Simulation summary

YScAlN3 (Imm2) was studied in LAK, where its theoretical energy band gap equals 1.21 eV.

Within HSEsol, the (001) surface plane of diamond-cubic germanium (slab thickness 7.2 Å, H-passivated) is found to have a theoretical energy band gap of 2.13 eV.

Within HSE06, a 2D form of As3Sb3Se4Te5 is found to have a theoretical energy band gap of 0.91 eV.

BaNaP (P-62m) was studied in LDA (VWN), where its theoretical energy band gap equals 0.76 eV.